| Crystal | Functional | Remark | Rate constant k(25 °C) per path for descent of the step by the exchange mechanism [s⁻¹] | Rate constant k(100 °C) per path for descent of the step by the exchange mechanism [s⁻¹] | Rate constant k(250 °C) per path for descent of the step by the exchange mechanism [s⁻¹] | Rate constant k(400 °C) per path for descent of the step by the exchange mechanism [s⁻¹] |
|---|---|---|---|---|---|---|
| single Ir adatom at a triangular-microfacet step edge (B step) on the (0001) face of Ru | transition-state theory on RPBE with PBEsol's prefactor | the same calculation in r2SCAN+rVV10 missed its lab check on barriers; the prefactor is assumed, and may be tenfold off | 1200 | 91000 | 1.3e+07 | 2e+08 |
| a single Pt adatom at an A step (with a square microfacet) of Pt(111) | transition-state theory on PBEsol | the same calculation in r2SCAN+rVV10 missed its lab check on barriers; the prefactor is assumed, and may be tenfold off | 2.3e+06 | 3.6e+07 | 8.1e+08 | 4.5e+09 |
| single Ir adatom at a B-type step on Ir(111) with In in every other edge site | transition-state theory on RPBE with r2SCAN+rVV10's prefactor | the same calculation in r2SCAN+rVV10 missed its lab check on barriers; the adatom is metastable, as it's lower once it enters or rearranges the surface; the added element's arrangement is assumed; the prefactor is assumed, and may be tenfold off | 5.2e+06 | 6.9e+07 | 1.3e+09 | 6.9e+09 |
| one adsorbed Rh atom at an A-type step (square, {100}-like step face) on Rh(111) | transition-state theory on PBEsol | the same calculation in r2SCAN+rVV10 missed its lab check on barriers; the prefactor is assumed, and may be tenfold off | 57000 | 1.9e+06 | 1.1e+08 | 9.9e+08 |